Simulation summary

Mo3Te4 in R-3, r2SCAN structure
functional: HSE
remark: its Fermi surface is small, so slight doping could change this greatly; this method found a gap on its coarse mesh, which may be false
ballistic conductance per area (across the (0001) plane): 0.0347 ×10¹⁵ S/m²
ballistic conductance per area (across the (10-10) plane): 0.0519 ×10¹⁵ S/m²
ballistic conductance per area (across the (11-20) plane): 0.0511 ×10¹⁵ S/m²
ballistic conductance per area (across the (10-11) plane): 0.0433 ×10¹⁵ S/m²

gas-phase electron-impact dissociative ionization MoCl(CO)4 + e⁻ → Cl⁺ + Mo(CO)4 + 2e⁻
functional: B2GP-PLYP-D3(BJ)//ωB97X-D3(BJ)
remark: not checked against measurements
thermochemical threshold energy at 0 K: 15.86 eV